Calculated properties

CdZn3S4 [I-42m]
functional: PBEsol
mass per unit volume: 4.423 g cm⁻³
average nearest-neighbor distance ⟨d_NN⟩: 2.346 angstrom
lattice parameter a: 5.480 angstrom
length of lattice vector c: 10.92 angstrom
⟨d⟩ from the S site to its 4 NNs: 2.373 angstrom

C (carbon) [I4/mmm]
functional: r2SCAN+D3(BJ)
DOS within ~0.2 eV of E_F: 0.384 states/eV per atom
Fermi-surface average of v_F: 8.360 10⁵ m/s